Within DFT (LDA), Sn<sub>P</sub> (site 3 of 5) in In<sub>6</sub>Al<sub>2</sub>P<sub>5</sub>As<sub>3</sub> in P1 (sublattice concentration 1/10) (remark: doubtful: it includes the strain energy of another functional's geometry) is found to have a substitutional energy of 1.48 eV.